When valence-band holes in B1 F3 S2 (space group C2/c, monoclinic) is calculated with HSE06+SOC, the Seebeck coefficient α for a doping density of 1e+18/cm³ at room temperature is 678 uV/K, the Seebeck coefficient α for a doping density of 1e+19/cm³ at room temperature is 480 uV/K, the Seebeck coefficient α for a doping density of 1e+20/cm³ at room temperature is 285 uV/K and the Seebeck coefficient α for a doping density of 1e+21/cm³ at room temperature is 103 uV/K. When electron carriers in barium zirconium nitride (Ba4ZrN4) (space group P-1, triclinic) is calculated with HSE06+SOC, the Seebeck coefficient α for a doping density of 1e+18/cm³ at room temperature is -517 uV/K, the Seebeck coefficient α for a doping density of 1e+19/cm³ at room temperature is -320 uV/K, the Seebeck coefficient α for a doping density of 1e+20/cm³ at room temperature is -139 uV/K and the Seebeck coefficient α for a doping density of 1e+21/cm³ at room temperature is -23 uV/K. When electron carriers in barium iridium phosphide (BaIrP) (space group P2_13, cubic) is calculated with r²SCAN+SOC (remark: The undoped crystal's own electrons and holes change the coefficient by 10 μV/K or more up to 10²¹ per cm³ at 300 K, up to 10²¹ at 600 K and up to 10²¹ at 900 K, and the second set's often at heavier doping and lower temperature too. Those values, of which some even have their sign reversed, hang on the overlap, and on giving electrons and holes the same relaxation time. r2SCAN can close a real gap. HSE06 gives these bands no gap), the Seebeck coefficient α for a doping density of 1e+18/cm³ at room temperature is -1 uV/K, the Seebeck coefficient α for a doping density of 1e+19/cm³ at room temperature is -1 uV/K, the Seebeck coefficient α for a doping density of 1e+20/cm³ at room temperature is -1 uV/K and the Seebeck coefficient α for a doping density of 1e+21/cm³ at room temperature is -1 uV/K. We ran r²SCAN+SOC on holes in PdGeSeS2 (space group C2/m) (remark: The undoped crystal's own electrons and holes change the coefficient by 10 μV/K or more up to 10¹⁸ per cm³ at 900 K, and the second set's often at heavier doping and lower temperature too. Those values hang on the gap, and on giving electrons and holes the same relaxation time. r2SCAN usually makes a gap too narrow. HSE06 gives these bands a gap of 2.03 eV) and found that its Seebeck coefficient α for a doping density of 1e+18/cm³ at room temperature is 521 uV/K, its Seebeck coefficient α for a doping density of 1e+19/cm³ at room temperature is 324 uV/K, its Seebeck coefficient α for a doping density of 1e+20/cm³ at room temperature is 141 uV/K and its Seebeck coefficient α for a doping density of 1e+21/cm³ at room temperature is 57 uV/K. We ran HSE06+SOC on electron carriers in β-MgSO4 and found that its Seebeck coefficient α for a doping density of 1e+18/cm³ at room temperature is -405 uV/K, its Seebeck coefficient α for a doping density of 1e+19/cm³ at room temperature is -214 uV/K and its Seebeck coefficient α for a doping density of 1e+20/cm³ at room temperature is -69 uV/K. When electron carriers in magnesium zinc molybdenum oxide (Mg2ZnMoO6) (space group R3, rhombohedral) is calculated with HSE06+SOC, the Seebeck coefficient α for a doping density of 1e+18/cm³ at room temperature is -753 uV/K, the Seebeck coefficient α for a doping density of 1e+19/cm³ at room temperature is -555 uV/K, the Seebeck coefficient α for a doping density of 1e+20/cm³ at room temperature is -358 uV/K and the Seebeck coefficient α for a doping density of 1e+21/cm³ at room temperature is -174 uV/K. When electron carriers in orthorhombic inverse perovskite Ca3SiO (space group Pnma, orthorhombic) is calculated with HSE06+SOC, the Seebeck coefficient α for a doping density of 1e+18/cm³ at room temperature is -363 uV/K, the Seebeck coefficient α for a doping density of 1e+19/cm³ at room temperature is -178 uV/K and the Seebeck coefficient α for a doping density of 1e+20/cm³ at room temperature is -59 uV/K. We ran HSE06+SOC on electron carriers in calcium molybdenum nitride (CaMoN3) (space group C2/m, monoclinic) and found that its Seebeck coefficient α for a doping density of 1e+18/cm³ at room temperature is -712 uV/K, its Seebeck coefficient α for a doping density of 1e+19/cm³ at room temperature is -514 uV/K, its Seebeck coefficient α for a doping density of 1e+20/cm³ at room temperature is -319 uV/K and its Seebeck coefficient α for a doping density of 1e+21/cm³ at room temperature is -145 uV/K.